- NaBa2La5Zn16Al8 (P4/mmm): r²SCAN+rVV10 ρ 5.40 g/cm^3, energy relative to competing phases 7 meV/atom, crystal binding energy relative to isolated atoms 3.02 eV per atom, N(EF) 0.36 per eV per atom
- CaIn2AlH4 (I-42m): r²SCAN+rVV10 ρ 3.95 g/cm^3, crystal binding energy relative to isolated atoms 2.59 eV per atom, N(EF) 0.255 per eV per atom
- PbCu2O4 (I4_1/a): r²SCAN+U+rVV10 ρ 8.77 g/cm^3, energy relative to competing phases -5 meV/atom
- Zr5AgHg2 (P-4m2): r2SCAN ρ 9.42 g/cm^3, energy relative to competing phases 96 meV/atom, crystal binding energy relative to isolated atoms 4.13 eV per atom, N(EF) 0.75 per eV per atom
- Ni2Mn2Th5N9 (Immm): r²SCAN+rVV10 ρ 10.53 g/cm^3, energy relative to competing phases 28 meV/atom, crystal binding energy relative to isolated atoms 6.52 eV per atom, N(EF) 0.15 per eV per atom
- FeOs (Pm-3m): r2SCAN ρ 15.78 g/cm^3, energy relative to competing phases 134 meV/atom, crystal binding energy relative to isolated atoms 6.26 eV per atom, N(EF) 0.76 per eV per atom
- YBe2F7 (Pa-3): PBEsol ρ 2.39 g/cm^3
- MgZn2As2 (P4_2/nmc): r2SCAN ρ 4.77 g/cm^3, crystal binding energy relative to isolated atoms 2.47 eV per atom
- Ti35N36 (P3m1): PBEsol ρ 5.49 g/cm^3, energy relative to competing phases 22 meV/atom, N(EF) 0.40 per eV per atom
- CaEu2Ag2 (R-3): BEEF-vdW ρ 5.73 g/cm^3, N(EF) 0.80 per eV per atom
- ErHfN2 (I4_1/amd): r2SCAN ρ 12.33 g/cm^3, energy relative to competing phases 48 meV/atom, N(EF) 0.22 per eV per atom
- Ba3ZnOs2O9 (P-3m1): r2SCAN ρ 8.41 g/cm^3, energy relative to competing phases -40 meV/atom, crystal binding energy relative to isolated atoms 5.43 eV per atom
- La5Cu3GaSi4BrF (R3m): r²SCAN+rVV10 ρ 5.80 g/cm^3, energy relative to competing phases 32 meV/atom, crystal binding energy relative to isolated atoms 5.07 eV per atom, N(EF) 0.47 per eV per atom
- CoP (Pbca): r2SCAN ρ 6.29 g/cm^3, energy relative to competing phases 82 meV/atom, crystal binding energy relative to isolated atoms 4.48 eV per atom, N(EF) 0.36 per eV per atom [lab value: CoP (MnP type, Pnma): density = 6.24 g/cm³]
- trimolybdenum heptaantimonide (Im-3m): r2SCAN ρ 8.51 g/cm^3, crystal binding energy relative to isolated atoms 3.47 eV per atom, N(EF) 0.899 per eV per atom
- Pd5AgAu3In (P4/mmm): r2SCAN ρ 13.65 g/cm^3, energy relative to competing phases 14 meV/atom, crystal binding energy relative to isolated atoms 3.87 eV per atom, N(EF) 0.28 per eV per atom
- cesium metaniobate (Fd-3m): r²SCAN+rVV10 ρ 5.72 g/cm^3, energy relative to competing phases 77 meV/atom, crystal binding energy relative to isolated atoms 5.92 eV per atom
- Ce6Pd16Al7 (I4mm): r2SCAN ρ 8.65 g/cm^3, energy relative to competing phases 93 meV/atom, crystal binding energy relative to isolated atoms 4.73 eV per atom, N(EF) 0.65 per eV per atom
- Al4CO4 (Cmc21): r²SCAN+rVV10 ρ 2.75 g/cm^3, energy relative to competing phases 65 meV/atom, crystal binding energy relative to isolated atoms 6.28 eV per atom
- NiPd3Si4 (Pm): r2SCAN ρ 7.23 g/cm^3, energy relative to competing phases 36 meV/atom, crystal binding energy relative to isolated atoms 4.93 eV per atom, N(EF) 0.26 per eV per atom
- Ta2C (P63mc): r2SCAN ρ 14.92 g/cm^3, energy relative to competing phases 80 meV/atom, crystal binding energy relative to isolated atoms 8.46 eV per atom, N(EF) 0.25 per eV per atom [lab value: Ta2C (hexagonal): density = 15 g/cm³ (theoretical), cohesive energy = 8.58 eV per atom (atomization energy from thermochemical data at 298 K)]
- BeSi34B2C36 (Cm): r2SCAN ρ 3.20 g/cm^3, energy relative to competing phases 56 meV/atom, crystal binding energy relative to isolated atoms 6.39 eV per atom
- Ca2Pt (Fd-3m): r²SCAN+rVV10 ρ 4.83 g/cm^3, crystal binding energy relative to isolated atoms 4.13 eV per atom, N(EF) 0.523 per eV per atom
- ScCoGe (P4/nmm): r2SCAN ρ 6.12 g/cm^3, energy relative to competing phases 39 meV/atom, crystal binding energy relative to isolated atoms 4.86 eV per atom, N(EF) 0.35 per eV per atom
- LaY2Ag3F12 (P-6): r2SCAN ρ 5.95 g/cm^3, energy relative to competing phases 12 meV/atom, crystal binding energy relative to isolated atoms 5.10 eV per atom
- Sr5Pt2Zn5 (C2/m): r2SCAN ρ 5.86 g/cm^3, energy relative to competing phases 42 meV/atom, crystal binding energy relative to isolated atoms 2.78 eV per atom, N(EF) 0.58 per eV per atom
- NaLiCaI4 (Pnma): r2SCAN ρ 3.65 g/cm^3, energy relative to competing phases 19 meV/atom, crystal binding energy relative to isolated atoms 2.99 eV per atom
- Rb2Zn3Mo6O16 (P-3m1): r2SCAN ρ 5.65 g/cm^3, energy relative to competing phases 30 meV/atom, crystal binding energy relative to isolated atoms 5.15 eV per atom
- Ni(BF4)F (Pnma): r²SCAN+U+rVV10 ρ 3.46 g/cm^3, energy relative to competing phases -7 meV/atom
- MgMnSc4S8 (F-43m): r2SCAN ρ 2.85 g/cm^3, energy relative to competing phases 0 meV/atom, crystal binding energy relative to isolated atoms 5.16 eV per atom
- La8Ru3Si12 (P-6m2): r2SCAN ρ 5.61 g/cm^3, energy relative to competing phases 44 meV/atom, crystal binding energy relative to isolated atoms 5.42 eV per atom, N(EF) 0.42 per eV per atom
- AgCuMgSiTe4 (I-4): r²SCAN+rVV10 ρ 5.26 g/cm^3, energy relative to competing phases 19 meV/atom, crystal binding energy relative to isolated atoms 3.31 eV per atom